CrPS4 (C2/m)
functional: r²SCAN+rVV10
mean Bader charge (Cr): 1.39 e
mean Bader charge (P): 1.10 e
mean Bader charge (S): -0.62 e

CoPdAs4 (P2/m)
functional: r²SCAN
mean Bader charge (Co): 0.14 e
mean Bader charge (Pd): -0.13 e
mean Bader charge (As): 0.00 e

RbTeF5 (Pnma)
functional: r²SCAN
mean Bader charge (Rb): 0.93 e
mean Bader charge (Te): 2.77 e
mean Bader charge (F): -0.74 e

BaSn2P2 (P42mc)
functional: r²SCAN+rVV10
mean Bader charge (Ba): 1.44 e
mean Bader charge (Sn): 0.43 e
mean Bader charge (P): -1.15 e

Cs2HgUCl6 (P21/m)
functional: r²SCAN+rVV10
mean Bader charge (Cs): 0.88 e
mean Bader charge (Hg): 0.02 e
mean Bader charge (U): 2.37 e
mean Bader charge (Cl): -0.69 e

Ca2Au4ZnGa3 (P-4m2)
functional: r²SCAN
mean Bader charge (Ca): 1.47 e
mean Bader charge (Au): -1.08 e
mean Bader charge (Zn): 0.32 e
mean Bader charge (Ga): 0.35 e

La4Si7 (C2/m)
functional: r²SCAN
mean Bader charge (La): 1.41 e
mean Bader charge (Si): -0.81 e

Rb4U3SnO12 (Im-3m)
functional: r²SCAN
mean Bader charge (Rb): 0.86 e
mean Bader charge (U): 2.96 e
mean Bader charge (Sn): 1.57 e
mean Bader charge (O): -1.16 e

Sc6GaTe3S2 (C2/m)
functional: r²SCAN
mean Bader charge (Sc): 1.57 e
mean Bader charge (Ga): -2.07 e
mean Bader charge (Te): -1.34 e
mean Bader charge (S): -1.65 e

Pd3Zn5 (Cmmm)
functional: r²SCAN
mean Bader charge (Pd): -0.55 e
mean Bader charge (Zn): 0.33 e

CsAg2IrCl8 (P-1)
functional: r²SCAN+rVV10
mean Bader charge (Cs): 0.88 e
mean Bader charge (Ag): 0.76 e
mean Bader charge (Ir): 1.19 e
mean Bader charge (Cl): -0.45 e

ordered Cs0.5Li0.5F (C2/c)
functional: r²SCAN
mean Bader charge (Cs): 0.90 e
mean Bader charge (Li): 0.90 e
mean Bader charge (F): -0.90 e

Sc6Cu2Zn (Immm)
functional: r²SCAN
mean Bader charge (Sc): 1.08 e
mean Bader charge (Cu): -2.03 e
mean Bader charge (Zn): -2.44 e

LiAgI2Br6 (P-1)
functional: r²SCAN+rVV10
mean Bader charge (Li): 0.90 e
mean Bader charge (Ag): 0.67 e
mean Bader charge (I): 0.23 e
mean Bader charge (Br): -0.34 e

AgZnPS4 (I-4)
functional: r²SCAN
mean Bader charge (Ag): 0.47 e
mean Bader charge (Zn): 0.98 e
mean Bader charge (P): 1.53 e
mean Bader charge (S): -0.74 e

Hf3Co2Ni (Cmmm)
functional: r²SCAN
mean Bader charge (Hf): 1.37 e
mean Bader charge (Co): -1.34 e
mean Bader charge (Ni): -1.42 e